| Compound | Symmetry | Case | observed | Functional | Remark | Unit-cell edge length c [Å] | ρ [g cm⁻³] | Average nearest-neighbor distance ⟨dNN⟩ [Å] | Minimum first-shell distance around Ge [Å] | Longest Ge bond length in the first coordination shell [Å] | Strain perpendicular to the (001) plane [%] |
|---|---|---|---|---|---|---|---|---|---|---|---|
| CZGS | Ama2 | -2% (001) biaxial strain | unstrained Cu2ZnGeS4 (orthorhombic wurtz-stannite, Pmn21): density 4.35 g/cm³ (calculated from X-ray cell) | HSE06 | doubtful: the cell may not be fully relaxed | 11.01 | 4.312 | 2.264 | 2.195 | 2.293 | 4.384 |